First-principles data

monoclinic SnGe2O6 (C2) by rSCAN (remark: doubtful) -> harmonic mean of the directional hole effective masses 2.239 m_0
orthorhombic TaSbNbAsO10 (Amm2) by PBE (remark: doubtful) -> harmonic mean of the directional hole effective masses 3.501 m_0
monoclinic Al6PAs2Sb3 (Pm) by PBE -> harmonic mean of the directional hole effective masses 0.301 m_0
trigonal MgCd2Zn3S3Se3 (P31m) by r²SCAN+rVV10 -> harmonic mean of the directional hole effective masses 0.437 m_0, VRH shear modulus G 21.80 GPa, Young's modulus E in the Hill approximation 58.57 GPa, largest normal-mode wavenumber at the simulation cell's Brillouin-zone center 360.5 cm-1, ΔE_mix vs. P3m1 MgZnSSe and P3m1 CdZnSSe -1.206 meV per atom